First-principles data

Crystal & Space group & Case & Functional & Result \\
\hline
TiPt₅P & P4/mmm, no. 123 & +3% biaxial strain in (001), no Poisson relaxation & OFR2 & near-Fermi-level density of states (DOS, window half-width ≈ 0.2 eV) 0.661 states/eV per atom; energy relative to the unstrained structure 41.06 meV/atom; avg. in-plane stress (+ = tension) 13.34 GPa \\
Re₂SSeTe₂ & R3m, no. 160 & - & LDA & near-Fermi-level density of states (DOS, window half-width ≈ 0.2 eV) 0.839 states/eV per atom \\
D022 NbPd3 & I4/mmm & +3% biaxial strain in the (110) plane & r²SCAN & near-Fermi-level density of states (DOS, window half-width ≈ 0.2 eV) 0.471 states/eV per atom; average Fermi velocity 4.638 10⁵ m/s; energy relative to the unstrained structure 31.23 meV/atom; avg. in-plane stress (+ = tension) 10.61 GPa \\
UCo₄Sn & F4̄3m, no. 216 & - & PBEsol+SOC & near-Fermi-level density of states (DOS, window half-width ≈ 0.2 eV) 1.224 states/eV per atom \\
Mg₂Y₃Ga & P3̄m1, no. 164 & - & r²SCAN & near-Fermi-level density of states (DOS, window half-width ≈ 0.2 eV) 0.837 states/eV per atom; Hill shear modulus 34.06 GPa; isotropic Young's modulus in the Voigt–Reuss–Hill (VRH) scheme 83.96 GPa; elastic stiffness constant C11 112.2 GPa; elastic stiffness constant C12 30.91 GPa; elastic stiffness constant C13 16.00 GPa \\
Al₄N₂AsSb & Pmm2, no. 25 & under biaxial strain of -1% in the (100) plane & HSE06 & near-Fermi-level density of states (DOS, window half-width ≈ 0.2 eV) 0.148 states/eV per atom \\
Mg2Sn2HgTe5 & Cm & - & r²SCAN & near-Fermi-level density of states (DOS, window half-width ≈ 0.2 eV) 0.275 states/eV per atom \\
ZrTi3Ge2 & Fmm2 & - & LDA & near-Fermi-level density of states (DOS, window half-width ≈ 0.2 eV) 0.615 states/eV per atom \\
SnSe & P6₃/mmc, no. 194 & - & r²SCAN-L & near-Fermi-level density of states (DOS, window half-width ≈ 0.2 eV) 0.147 states/eV per atom \\
AgAl₄ & R3̄m, no. 166 & - & vdW-DF3-opt2 & near-Fermi-level density of states (DOS, window half-width ≈ 0.2 eV) 0.321 states/eV per atom \\
Cr₃C₂ & P4/mbm, no. 127 & +1.5% biaxial strain in (110), no Poisson relaxation & OFR2 & near-Fermi-level density of states (DOS, window half-width ≈ 0.2 eV) 0.960 states/eV per atom; energy relative to the unstrained structure 8.626 meV/atom; avg. in-plane stress (+ = tension) 11.03 GPa \\
SrMg₂Pt & Cmcm, no. 63 & - & r²SCAN+SOC & near-Fermi-level density of states (DOS, window half-width ≈ 0.2 eV) 0.526 states/eV per atom \\